First-principles data

NiSbS2Te2 in P-6m2 by DFT (PBEsol) → volume 22.4 Å³/atom
trigonal Ga3AsSb2 in P3m1, #156 by DFT (PBEsol) → volume 26.6 Å³/atom